AlNbO4 (space group Pbcn), +2.4% biaxial strain in the (001) plane, other dimensions held
functional: r²SCAN
direction-averaged hole mass m_h (harmonic mean): 1.538 m_0
E_strain: 19.77 meV/atom
average of the two in-plane principal stresses (tension taken as positive): 12.46 GPa